r2SCAN+rVV10 run on amorphous SiO2 with a surface F density of 4.1 nm⁻², full inhibitor layer of (dimethylamino)trimethylsilane (bound by SiMe3(NMe2) → SiC3H9* + C2H6N*, opening a bond of the surface), 1.45 nm² periodic slab, molecular surface concentration 0.7 nm⁻² (remark: one edge is a state of the slab's back; one more molecule would fit; one patch of a glass that a learned potential made; sensitive to the site; the slab has a lower form; this layer may not form) finished: highest occupied level of the slab relative to vacuum = -5.85 eV, slab CBM vs. vacuum = -1.73 eV
r2SCAN run on a-In–Ga–Zn–O with cation ratio In:Ga:Zn = 1:4:1, O atom (bonded to 1 In and 2 Ga; 2.75 Å from the defect) at an O vacancy (charge +2; the missing O was bonded to 1 In and 2 Ga; nearest metals Ga at 2.1 Å, Ga at 2.3 Å, Ga at 2.5 Å, In at 2.9 Å and Ga at 2.9 Å) (remark: such values missed their lab check; a learned potential made the glass) finished: nuclear quadrupole coupling constant C_Q of ¹⁷O = 6.27 MHz, quadrupolar asymmetry = 0.41
RPBE ΔSCF on r2SCAN+rVV10 geometries run on Mo(110) with half a monolayer of O adsorbed at three-fold hollows in a (2×1) pattern, Cl atom (in Cl4Si2; bonded to Si; one of 4 alike) of reacted Si2Cl6 (split into Cl4Si2 (on O) and 2 × Cl (on Mo)), adsorption density 0.89 nm⁻² (remark: its lab check passed, but had no case like this; other products may be lower) finished: Cl 2p3/2 BE (vs. EF, one-point calibration to experiment) = 200.02 eV
HSE06 on r2SCAN+rVV10 geometries run on free-standing (100) slab of polar orthorhombic (Pca21) HfO2 with 6 cation layers, c as the polar axis, lateral cell dimensions optimized, areas of the unrelaxed slab, no adsorbates (remark: not checked against measurements; the film left that phase as it relaxed, and what it became depends on the search) finished: slab energy in excess of the bulk crystal divided by the total area of both surfaces = 1.094 J m-2, ΔE_tot w.r.t. the bulk P21/c phase = 360.0 meV per cation, absolute vacuum-level difference between the two surfaces = 0.00 eV
r2SCAN+rVV10 run on Mo_4/ML-MoS2 (ML = monolayer), minimum-energy surface-parallel geometry (remark: the flat form isn't level) finished: min. d(Mo–Mo), intracluster = 2.20 Å, shortest distance to a surface S atom = 2.23 Å, Bader net charge on the supported cluster (positive = electron-deficient) = 1.54 e, ms of the cluster (Hirshfeld, net) = 0.0 μ_B, adhesion energy relative to the free cluster frozen in its supported geometry (positive = bound) = 4.14 eV
PBEsol ΔSCF on r2SCAN+rVV10 geometries run on β-Si3N4(0001) with 6.0 NH2 and 6.0 NH per nm², C atom (in C2H7NSi; bonded to 3 H and N; one of 2 alike) of the adsorbed product of the step N-H* + N-SiH(NMe2)2* → (N)2SiH(NMe2)* + HNMe2 (earlier: SiH(NMe2)3 binds at N-H and loses NMe2 as HNMe2), coverage 0.67 per nm² (remark: its lab check passed, but had no case like this; the product may have lower forms) finished: carbon 1s ionisation energy referred to the adsorbate-free surface's vacuum level after calibration against a single measured line = 289.89 eV
a collision-limit estimate on ωB97M-V//PBE0-D3(BJ) run on gas-phase reaction [AlCl2Br]2 → 2 AlCl2Br (remark: not checked against measurements) finished: log10 of the upper limit to the high-pressure-limit rate constant (s⁻¹) at 200 °C = 5.2, log10 of the upper limit to the high-pressure-limit rate constant (s⁻¹) at 300 °C = 7.7, log10 of the upper limit to the high-pressure-limit rate constant (s⁻¹) at 400 °C = 9.4
r2SCAN run on amorphous InGaZnO4, Ga atom (bonded to 4 O; 2.29 Å from the defect) at an O vacancy (charge +2; the missing O was bonded to 2 Ga and 1 Zn; nearest metals Ga at 2.3 Å, Zn at 2.4 Å, Ga at 2.4 Å, Ga at 3.1 Å and In at 3.5 Å) (remark: such values missed their lab check; a learned potential made the glass; the sign means little, as η is near 1) finished: nuclear quadrupole coupling constant C_Q of ⁷¹Ga = -21.1 MHz, quadrupolar asymmetry = 0.90
r2SCAN on HSE06 geometries run on alpha-Al2O3 (space group R-3c), Cl on O's site next to a vacancy of Al, charge +1, spin 1/2, about C1 symmetry, nucleus: Cl with 1 O at 1.67 Å and 2 Al at 2.55 to 2.57 Å, part of the defect, 2.26 Å from the atom with the most spin (remark: the ground state is unsure) finished: ³⁵Cl NQCC = -99.9 MHz, atomic spin population (Voronoi partitioning) = 0.184 electrons
ωB97X-D3(BJ) run on gaseous Sr(OH)2⁺, doublet, cation of: dihydroxostrontium finished: center-to-ligand Sr-O separation = 2.198 Å, O–Sr–O angle = 61 °
LDA run on wz-AlN with Hf and compensating vacancies on 12.5% and 4.17% of the cation lattice sites, respectively, σ = 0, monodomain, single SQS configuration, Al40Hf6N48 (remark: the same calculation in r2SCAN+rVV10 missed its lab check) finished: piezoelectric strain constant d33 = 16.1 pm/V, piezoelectric strain constant d31 = -5.4 pm/V, piezoelectric strain constant d15 = -2.7 pm/V, d33,f of a substrate-clamped film along the c axis = 10.93 pm/V
optB88-vdW//rev-vdW-DF2 run on the reaction Ru(acac)2(CO)2* → Ru(acac)(CO)2* + acac* on Ru(0001) precovered with 5.7 NH per nm², 1.59 nm² cell, acac: acetylacetonate (remark: the same calculation in rev-vdW-DF2 missed its lab check on clean surfaces' barriers; DFT didn't follow the whole path) finished: activation barrier relative to the adsorbed reactant = 0.70 eV